Calculated properties

crystal  theory  remark  log10 of the rate constant in cm³ molecule⁻¹ s⁻¹ (100 °C, high-pressure limit)  log10 of the rate constant in cm³ molecule⁻¹ s⁻¹ (200 °C, high-pressure limit)  log10 of the rate constant in cm³ molecule⁻¹ s⁻¹ (300 °C, high-pressure limit)  log10 of the rate constant in cm³ molecule⁻¹ s⁻¹ (400 °C, high-pressure limit)
the gas-phase protolysis SiBr2Cl2 + HCl → SiBrCl3 + HBr  transition-state theory with Eckart tunneling on PBE0-D3(BJ)//ωB97X-D3(BJ)  the same calculation in ωB97M-V missed its lab check on rates  -34.1  -29.7  -26.7  -24.7